Computed values

Q: What does r2SCAN+rVV10 give for Cs3SbTe4 (space group I-43m)?
A: The enthalpy of formation is -0.84 eV/atom.

Task: estimate the r2SCAN+rVV10 result for Ca3CdCl8 (space group R-3m).
Answer: enthalpy of formation -2.43 eV/atom

Q: What does r2SCAN give for potassium calcium ruthenium oxide (KCaRu2O8) (space group P-3m1)?
A: The enthalpy of formation is -1.45 eV/atom.

Q: What does r2SCAN give for intermetallic Ta4RhIr3 (space group Pmmm)?
A: The enthalpy of formation is -0.62 eV/atom.

Q: What does r2SCAN give for intermetallic SrGa2Al2 (space group I4/mmm)?
A: The enthalpy of formation is -0.37 eV/atom.

Task: estimate the r2SCAN+U result for potassium neptunium oxide (KNp4O12) (space group C2/m).
Answer: enthalpy of formation -2.89 eV/atom

Task: estimate the r2SCAN result for intermetallic TiIr2Cu (space group P4/mmm).
Answer: enthalpy of formation -0.56 eV/atom

Task: estimate the r2SCAN result for barium protactinium oxide (Ba2Pa2O7) (space group Imma).
Answer: enthalpy of formation -3.69 eV/atom

Q: What does r2SCAN give for Na2(SH)(SeH) (space group Pmc21)?
A: The enthalpy of formation is -0.75 eV/atom.

Task: estimate the r2SCAN result for ZrVGe (space group I4/mmm).
Answer: enthalpy of formation -0.76 eV/atom

Q: What does r2SCAN+U give for manganese tin oxide (MnSn2O6) (space group P42/mnm)?
A: The enthalpy of formation is -1.89 eV/atom.

Task: estimate the r2SCAN result for TcCs2OF5 (space group I4mm).
Answer: enthalpy of formation -2.64 eV/atom

Q: What does r2SCAN give for TlRuS2O8 (space group C2/m)?
A: The enthalpy of formation is -1.29 eV/atom.

Task: estimate the r2SCAN result for Sc6SeO12 (space group R-3).
Answer: enthalpy of formation -3.20 eV/atom

Q: What does r2SCAN+rVV10 give for radium cerium sulfide (RaCe2S3) (space group P-3m1)?
A: The enthalpy of formation is -2.28 eV/atom.

Task: estimate the r2SCAN result for In5S8 (space group F-43m).
Answer: enthalpy of formation -0.64 eV/atom

Task: estimate the r2SCAN result for intermetallic Ti5NbFe6 (space group Immm).
Answer: enthalpy of formation -0.17 eV/atom

Q: What does r2SCAN give for cesium potassium gallium hydride (Cs2KGaH6) (space group Fm-3m)?
A: The enthalpy of formation is -0.23 eV/atom.

Q: What does r2SCAN+rVV10 give for rubidium bismuth oxide (Rb7BiO2) (space group Cmmm)?
A: The enthalpy of formation is -0.81 eV/atom.

Task: estimate the r2SCAN+U result for Mn3(P2O7)2 (space group P1).
Answer: enthalpy of formation -2.33 eV/atom

Q: What does r2SCAN give for intermetallic SrAgZn2 (space group R3m)?
A: The enthalpy of formation is -0.22 eV/atom.

Task: estimate the r2SCAN result for scandium ruthenium silicide (ScRu2Si) (space group Cmcm).
Answer: enthalpy of formation -0.71 eV/atom

Q: What does r2SCAN give for Zr3Zn2Al (space group Cmmm)?
A: The enthalpy of formation is -0.33 eV/atom.

Q: What does r2SCAN+rVV10 give for C5H15NO6P2 (space group P-1)?
A: The enthalpy of formation is -0.77 eV/atom.